First-principles data

TaCoNiGa [F-43m] by DFT (r2SCAN) => fractional change in magnetic moment per fractional change in volume 1.21, bulk modulus −V(∂P/∂V) 204 GPa
Ba2Zn2F9 [Pnma] by DFT (r2SCAN) => fractional change in magnetic moment per fractional change in volume 0.06, bulk modulus −V(∂P/∂V) 64.2 GPa